| crystal | space group | case | functional | net spin within the atom's Voronoi cell [electrons] |
|---|---|---|---|---|
| 4H-CSi | P6_3mc, hexagonal | V_C–Sc_Si, 4H polytype, charge 0, spin 1/2, on the hexagonal site of C and the quasi-cubic site of Si, about Cs symmetry, nucleus: Si with 4 C at 1.88 to 1.89 Å, 6.28 Å from the atom with the most spin, mean of 2 alike | DD-PBE0 on HSE06 geometries | 0.010 |
| monoclinic HfO2 | P21/c | Ag on Hf's site, charge -2, spin 1/2, about C1 symmetry, nucleus: Hf with 7 O at 1.99 to 2.27 Å, 3.7 Å from the atom with the most spin | r²SCAN on HSE06 geometries | 0.004 |